When HgBi₃ (I4/mmm) is calculated with GGA-PBE, the formation enthalpy is 0.1 eV atom⁻¹. When InGaAlSb3 (Cm) is calculated with LDA (remark: doubtful: it includes the strain energy of another functional's geometry), the formation enthalpy is -0.1 eV atom⁻¹. When ZrMo₃Fe₃Ge₆ (Cmm2) is calculated with rev-vdW-DF2 (remark: not the ground state; doubtful: it includes the strain energy of another functional's geometry), the formation enthalpy is -0.2 eV atom⁻¹. When Ti₄Rh₅Ni (P4/mmm) is calculated with GGA-PBE (remark: doubtful: it includes the strain energy of another functional's geometry), the formation enthalpy is -0.6 eV atom⁻¹. When Pb₄C₃Ge (P3m1) is calculated with rev-vdW-DF2, the formation enthalpy is 1.3 eV atom⁻¹. We ran PET-OMat-S (machine-learned potential) on GeSi₄C₅ (R3m) and found that its formation enthalpy is -0.1 eV atom⁻¹. When MoWN₂ (P4/mmm) is calculated with PET-OMat-S (machine-learned potential), the formation enthalpy is 0.0 eV atom⁻¹. When InGa5Al2Sb8 (Cm) is calculated with GGA-PBEsol, the formation enthalpy is -0.1 eV atom⁻¹. When TmLa (P6̄m2) is calculated with GGA-PBE, the formation enthalpy is 0.0 eV atom⁻¹. When TmMnB₂ (Pnma) is calculated with GGA-PBE, the formation enthalpy is -0.3 eV atom⁻¹. When Li₁₆EuAl₁₂ (I4̄3m) is calculated with PBE+U, the formation enthalpy is -0.1 eV atom⁻¹. When Co₂IrAg (Pmm2) is calculated with LDA (remark: doubtful: it includes the strain energy of another functional's geometry), the formation enthalpy is 0.4 eV atom⁻¹.